Calculated properties

Formula  Space group  Case  experiment  Method  Remark  Calculated bandgap [eV]
InAl2NSb2  Imm2  -  -  AM05+SOC  -  0.00
LiBa2NS  P4/mmm  -  -  LDA  -  0.00
baddeleyite titanium dioxide  -  +1.5% biaxial strain in the (001) plane  unstrained TiO2 (anatase, I41/amd): band gap 3.2 eV  optB88-vdW  -  2.23
Pb5S2Se3  I4/mmm  -  -  evGW0@r²SCAN  -  0.70
Ti4TaV3Mn2  Amm2  -  -  HSE  -  0.00
CsAg2CeCl6  R3  -  -  PBE0  -  4.62
wurtzite indium antimonide  -  +5.4% shear strain between [1-100] and [0001]  unstrained InSb (zincblende, F-43m): band gap 0.18 eV (298 K)  M06-2X  doubtful  2.60
SrAu2  Fd-3m  -  -  revTPSS  -  0.00
In2Al3P3As2  R3m  on the lattice of In2Ga3P3As2  -  r²SCAN  -  1.23
2H-tungsten diselenide  P63/mmc  +3.6% shear strain between [11-20] and [1-100]  unstrained WSe2 (layer-type, P63/mmc): band gap 1.2 eV  rVV10  -  0.91
silver aluminum selenide (AgAlSe2)  P3m1  +0.75% uniaxial strain along [1-100]  unstrained AgAlSe2 (chalcopyrite, I-42d): band gap 2.55 eV  GW (G0W0@HSE06)  -  2.21
In2Al5As6Bi  R3m  -  -  HISS  -  0.00